1. Cu2AgNi (P4/mmm, tetragonal), Fe incorporated on the Ni sublattice (FeNi), 1 in 8: r2SCAN near-Fermi-level density of states (DOS, window half-width ≈ 0.4 eV) 0.570 states/eV per atom, spin polarization P close to the Fermi level -26.29 %, total magnetic moment per cell 4.461 μ_B, maximum local spin moment 3.256 μ_B
2. In2ZnRh4Fe (P4/mmm, tetragonal): PBEsol+DMFT long-time d-shell moment in the paramagnet (maximum over sites) 3.030 μ_B, largest instantaneous d-shell magnetic moment 3.146 μ_B
3. InAl3N4 (Amm2, orthorhombic): r2SCAN volume 12.1 Å3/atom
4. Cu2YAs2(11-20) surface (P-3m1, trigonal), 8.1 Å film: LDA near-Fermi-level density of states (DOS, window half-width ≈ 0.2 eV) 0.485 states/eV per atom
5. Co2AgAl (P3m1): v2-sregTM near-Fermi-level density of states (DOS, window half-width ≈ 0.2 eV) 0.640 states/eV per atom, ⟨vF⟩ 3.438 10⁵ m/s, spin polarization P close to the Fermi level -45.45 %, maximum local spin moment 1.895 μ_B
6. Zn3NiZr4 (P4/mmm, tetragonal), Cd incorporated on the Zn sublattice (CdZn) (site 2 of 2), 1 in 12: r2SCAN+SOC (remark: doubtful: it includes the strain energy of another functional's geometry) energy of substitution 0.65 eV
7. CrNa2F4(010) surface (P21/c, monoclinic), 4.7 Å film: HSE06 maximum local spin moment 3.236 μ_B
8. Ag3Mg4Ge (R-3m, rhombohedral): SevenNet-l3i5 (machine-learned potential) E_form -0.19 eV atom⁻¹
9. Sn2CdMg3O8 (C2/m, monoclinic): r2SCAN a-axis lattice constant 10.63 Å, lattice parameter b 6.279 Å, c-axis lattice parameter 6.172 Å
10. RhMnTiHf (P4mm, tetragonal), neutral Hf-on-Ti antisite defect (HfTi), 32-atom cell: r2SCAN near-Fermi-level density of states (DOS, window half-width ≈ 0.4 eV) 0.330 states/eV per atom
11. MoW2Nb(010) surface (Immm, orthorhombic), 4.5 Å film: MS0 near-Fermi-level density of states (DOS, window half-width ≈ 0.2 eV) 1.227 states/eV per atom
12. Pb2FeLiO6(010) surface (C2/c, monoclinic), 7.9 Å film: HSE06 (remark: not the ground state) ionization energy 5.68 eV